Computed values

HSE06 gives the (11-20) surface plane of CsGaBiH (space group P3m1, #156) (9.1 Å film) an ionization potential of 4.03 eV.
PBEsol predicts that the (001) surface plane of rock-salt strontium monosulfide (space group Fm-3m, #225) (12.0 Å film) has an ionization potential of 4.57 eV.
HSE06 predicts that the (100) surface plane of Rb2CaCl2I2 (space group I4/mmm, #139) (5.3 Å film) has an ionization potential of 6.49 eV.
r2SCAN predicts that a (11-20) slab of SrMgZn2Ge2 (about 9 Å thick (on the ordered crystal's own axes)) has an ionization potential of 3.26 eV.
HSE06 gives the (001) surface plane of BeP2 (beryllium diphosphide) (space group P4_12_12, #92) (17.0 Å film) an ionization potential of 5.89 eV.
HLE17 gives the (100) surface of Ag2TeI4 (space group I4/m) (16.0 Å film) an ionization potential of 7.51 eV.
HSE06 predicts that the (010) surface of HgZn3Te4 (space group Cm) (4.4 Å film) has an ionization potential of 5.80 eV.
HSE06 gives the (11-20) surface plane of Pb3SnS3Se (space group R3m, #160) (6.3 Å film) (remark: doubtful: the cell's symmetry or starting geometry may have kept it from a lower structure) an ionization potential of 4.64 eV.
N12-SX predicts that the (110) surface plane of rock-salt radium oxide (4.0 Å film) has an ionization potential of 3.42 eV.
r2SCAN gives a 2D form of AgCrP2S6 (silver chromium thiophosphate) (space group P2/c, #13) (1 layer) (remark: not the ground state) an ionization potential of 6.27 eV.
HSE12+SOC gives the (110) surface plane of Al2AsBi (space group I-42d, #122) (8.5 Å film) an ionization potential of 5.06 eV.
r2SCAN+rVV10 predicts that a 2D form of rhombohedral chromic chloride (1 layer) has an ionization potential of 7.42 eV.